First-principles data

With r2SCAN on r2SCAN+rVV10 geometries, we obtain for reacted SiMe3Cl (split into C3H9Si (on O) and Cl (on Sn)) on pristine (110) facet of rutile-type SnO2 (coverage 0.78 per nm²) (remark: other products may be lower) an E_vac(with adsorbate) − E_vac(without adsorbate) of -0.51 eV.
Calculations on intact adsorbed Si(OEt)4 on fluorinated m-HfO2(-111) at a coverage of 18.3 F atoms nm⁻² (coverage 0.76 per nm²) with r2SCAN on r2SCAN+rVV10 geometries (remark: the surface is metastable, as it has a lower form; a bond of the surface opens) yield an E_vac(with adsorbate) − E_vac(without adsorbate) of -1.80 eV.
Calculations on the adsorbed product of the step H2S → SH* + H* (H2S dissociates at a bond to H) on clean (110)-oriented InAs surface (coverage 0.64 per nm²) with r2SCAN on r2SCAN+rVV10 geometries (remark: the product may have lower forms) yield an E_vac(with adsorbate) − E_vac(without adsorbate) of 0.27 eV.
Calculations on intact adsorbed 3-hexyne on (101) face of alpha-cristobalite SiO2 with 2.4 O-bound trimethylsilyl groups and 2.4 OH groups per square nanometre (coverage 0.61 per nm²) with r2SCAN on r2SCAN+rVV10 geometries (remark: one of several forms of this termination; at best metastable, as a reacted form is lower) yield an E_vac(with adsorbate) − E_vac(without adsorbate) of -0.12 eV.
With r2SCAN on r2SCAN+rVV10 geometries, we obtain for intact adsorbed SiMe3(NMe2) on hexagonal La2O3 with a bare (0001) surface (coverage 0.83 per nm²) an E_vac(with adsorbate) − E_vac(without adsorbate) of -0.44 eV.
With r2SCAN on r2SCAN+rVV10 geometries, we obtain for reacted AlEt3 (split into C4H10Al (on Cu and O) and C2H5O (with O from the slab, with no bond to the surface)) on clean (111)-oriented Cu2O surface (coverage 0.81 per nm²) (remark: another termination may be more stable; the surface is metastable, as it has a lower form; other products may be lower) an E_vac(with adsorbate) − E_vac(without adsorbate) of -1.01 eV.
With r2SCAN on r2SCAN+rVV10 geometries, we obtain for reacted HfCp(NMe2)3 (turned into C11H24HfN3 (with H from the slab, on O)) on (0001)-oriented β-Si3N4 with surface concentrations of 6.0 × 10¹⁴ OH/cm² and 6.0 × 10¹⁴ NH/cm² (coverage 0.67 per nm²) (remark: the surface is metastable, as it has a lower form; other products may be lower) an E_vac(with adsorbate) − E_vac(without adsorbate) of -0.65 eV.
Calculations on reacted hexafluoroacetylacetone (enol) (split into C5HF6O2 (on Zn) and H (on O)) on fluorinated ZnO(10-10) (wurtzite) with F at 11.9 per nm² (coverage 0.75 per nm²) with r2SCAN on r2SCAN+rVV10 geometries (remark: the surface is metastable, as it has a lower form; other products may be lower) yield an E_vac(with adsorbate) − E_vac(without adsorbate) of -0.34 eV.
Calculations on the adsorbed product of the step O-Mg(C5H5)* + O3 → O-Mg(C5H5O3)* (earlier: MgCp2 binds at O-H and loses Cp as CpH) on hydroxylated MgO(111) surface with 13.1 bridging OH groups per nm² (coverage 1.09 per nm²) with r2SCAN on r2SCAN+rVV10 geometries (remark: the product may have lower forms) yield an E_vac(with adsorbate) − E_vac(without adsorbate) of 2.76 eV.
With r2SCAN on r2SCAN+rVV10 geometries, we obtain for the adsorbed product of the step O-WCl4* + H2O → O-WCl3(OH)* + HCl (earlier: WCl5 binds at O-H and loses Cl as HCl) on hydroxylated α-Al2O3(0001) surface with 15.3 bridging OH groups per nm² (coverage 0.73 per nm²) (remark: the product may have lower forms) an E_vac(with adsorbate) − E_vac(without adsorbate) of 1.70 eV.
Calculations on reacted HCl (split into Cl (on Ta) and H (on O)) on OH-terminated amorphous Ta2O5 (4.7 OH nm⁻²) (coverage 0.79 per nm²) with r2SCAN on r2SCAN+rVV10 geometries (remark: one small patch, and a learned potential made the glass; the surface is metastable, as it has a lower form; other products may be lower) yield an E_vac(with adsorbate) − E_vac(without adsorbate) of 0.45 eV.
With r2SCAN on r2SCAN+rVV10 geometries, we obtain for the adsorbed product of the step O-H* + SiH2(NEt2)2 → O-SiH2(NEt2)* + HNEt2 on (OH + H)/Ge(100)-(2×1) (one pair per dimer, all OH on one side of the row) (coverage 0.78 per nm²) (remark: the product may have lower forms) an E_vac(with adsorbate) − E_vac(without adsorbate) of -0.30 eV.